Computed values

compound  space group  theory  ρ [g/cc]  formation energy with respect to competing phases [meV/atom]  atomisation energy per atom [eV per atom]
Sr3MoO6  P1  r²SCAN  5.31  -19  5.68